- La2O3 (0001) (hexagonal, hydroxylated, 10.0 OH/nm²), reaction O-H* + MoO2Cl2 → O-MoO2Cl* + HCl (first ligand exchange), A = 1.20 nm² per surface cell: r²SCAN+rVV10 (remark: this method missed its lab check on barriers; a higher saddle may lie on the way; a lower path may exist; the saddle covers only a later part of the step; the saddle may be that of another motion) energy barrier measured from the start of the path 1.48 eV, saddle-point energy relative to the separated reactants -1.68 eV, reverse reaction barrier measured from an intermediate 0.07 eV, overall reaction barrier, maximum energy rise from any state to a subsequent state, including product desorption 1.75 eV
- a-HfO2 with 6.7 F/nm², ligand transfer F* + In(CH3)3 → CH3* + InF(CH3)2, which hands CH3 to a top Hf atom (originally bonded to 5 F and 1 O), surface area of 1.19 nm² per cell: r²SCAN+rVV10 (remark: this method missed its lab check on barriers; a higher saddle may lie on the way; a lower path may exist; one patch of a glass that a learned potential made; the barrier may be largely the molecule's release from another site; the surface is metastable, as it has a lower form) reaction barrier with respect to the adsorbed reactant 0.85 eV, transition-state energy vs. reactants at infinite separation -0.35 eV, backward barrier from the adsorbed product state 0.17 eV
- amorphous InGaZnO4 surface with an OH density of 6.9 nm⁻², etch step HF(g) → F (on 1 In) + H (on 1 O) (HF splitting its H-F bond, starting over Zn and O), surface area of 1.16 nm² per cell: RPBE//r²SCAN+rVV10 (remark: not checked against measurements; one patch of a glass that a learned potential made; the surface is metastable, as it has a lower form) reaction barrier with respect to the adsorbed reactant 0.31 eV, transition-state energy vs. reactants at infinite separation -0.20 eV, barrier height for the reverse reaction 0.19 eV
- otherwise hydrogen-terminated Si(110) surface, reaction SiHCl3(g) → SiHCl2* + Cl* (dissociative adsorption) at two bonded surface atoms (bare Si and bare Si), A = 1.25 nm² per surface cell: r²SCAN+rVV10 (remark: this method missed its lab check on barriers) activation energy with respect to the adsorbed reactant 0.19 eV, saddle-point energy relative to the separated reactants -0.18 eV, reverse activation barrier Ea(rev) 2.20 eV, overall kinetic barrier (largest cumulative energy climb between any state and a later one) 0.19 eV
- amorphous MoO3 with 4.1 × 10¹⁴ OH/cm² (model of Mo native oxide), reaction OH* + aniline → NHPh* + H2O, A = 1.46 nm² per cell: r²SCAN+rVV10 (remark: this method missed its lab check on barriers; an electron probably moves on adsorption; one patch of a glass that a learned potential made; the adsorbed molecule is an ion) energy barrier with respect to the adsorbed state 1.50 eV
- hydroxylated wurtzite ZnO(0001), with 5.6 bridging OH per nm², reaction HfCl4 → HfCl3* + Cl*, 1.08 nm² cell: ωB97M-V//r²SCAN+rVV10 (remark: r2SCAN+rVV10 missed its lab check on barriers; includes a rearrangement of the surface; the polar slab has an unscreened field) energy barrier with respect to the adsorbed state 0.33 eV
- amorphous WO3 with 4.1 OH per nm² (a model of tungsten's native oxide), reaction OH* + H2 → H* + H2O, 1.46 nm² cell: r²SCAN+rVV10 (remark: this method missed its lab check on barriers; from a constrained structure, not a true saddle; one patch of a glass that a learned potential made) energy barrier with respect to the adsorbed state 1.67 eV, ETS − E(separated reactants) 1.58 eV
- amorphous SiO2 with 4.1 OH per nm², etch step (*O)2SiF2 + PF5(g) → (*O)SiF3 + *OPF4 (PF5 breaking the Si-O back bond; once the site has reacted with 1 HF), at the Si that starts bonded to F at 1.57, F at 1.58, O at 1.59 and O at 1.61 Å, whose 1.59 Å bond breaks, 1.45 nm² cell: r²SCAN+rVV10 (remark: this method missed its lab check on barriers; one patch of a glass that a learned potential made; one site of one small amorphous model; the surface is metastable, as it has a lower form) reaction barrier measured from the adsorbed initial state 1.26 eV, relative TS energy (separated reactants = 0) 0.70 eV, backward barrier 1.33 eV, Ea,overall (largest value of later-state energy minus earlier-state energy) 1.26 eV